PBE+D3(BJ) gives InB₃N₃Sb (space group Pmm2, #25) (at p = 8 GPa) (remark: doubtful) a D(E) averaged from about 0.2 eV below to about 0.2 eV above E_F of 0.239 states/eV per atom.